DFT results

Formula & Symmetry & System & Theory & Remark & Harmonic average of the effective mass of holes over crystal directions [m₀] \\
\hline
Pb$_{2}$HgSnS$_{4}$ & No. 166 & - & DFT (r2SCAN) & - & 0.526 \\
rhombohedral UCdO$_{4}$ & - & - & DFT (PBEsol) & - & 1.305 \\
C22H24S2 & P-1 & at 2 GPa & r2SCAN+D3(BJ) & doubtful & 1.971 \\
PbBi$_{2}$O$_{6}$ & No. 162 & - & DFT (PBEsol) & - & 0.583 \\
InGaZnO$_{4}$ & No. 160 & +1.5% (10$\bar{1}$0) biaxial strain, out-of-plane dimension fixed & DFT (r2SCAN) & doubtful & 1.221 \\
C$_{17}$H$_{22}$B$_{10}$ & No. 2 & 1.5 GPa & DFT (LDA) & doubtful & 2.978 \\
SiO$_{2}$ & No. 87 & - & DFT (PBEsol) & doubtful & 8.385 \\
ordered Zr$_{0.75}$Ti$_{0.25}$O$_{2}$ & No. 215 & biaxially strained by -2.4% in the (001) plane & DFT (PBEsol) & doubtful: two programs disagree under PBEsol & 2.521 \\
Ba$_{2}$Ag$_{2}$Te$_{2}$Se & No. 12 & - & OFR2 & doubtful & 0.404 \\
AgBi3O6 & P2/m & on the lattice of CuBi3O6 & PBEsol+U & - & 2.932 \\
B$_{5}$H$_{9}$ & No. 107 & - & optB88-vdW & doubtful & 1.944 \\
NaGaCr$_{2}$O$_{8}$ & No. 12 & - & DFT (r2SCAN) & doubtful & 2.047 \\
C$_{4}$H$_{5}$N$_{3}$O$_{2}$ & No. 1 & 2 GPa & PBEsol+D3(BJ) & - & 1.575 \\
FePSe & P21/c & -0.75% uniaxial strain along [001] & DFT (r2SCAN) & doubtful: the gap is so narrow that the bands may be inverted & 1.076 \\
ordered Mg$_{0.5}$Cd$_{0.5}$S$_{0.5}$Se$_{0.5}$ & No. 160 & at the lattice parameters of MgZnSSe & vdW-DF-C09 & - & 0.432 \\
C$_{2}$H$_{8}$Cl$_{2}$N$_{4}$O$_{2}$Zn & No. 2 & - & mBJ & doubtful & 7.620 \\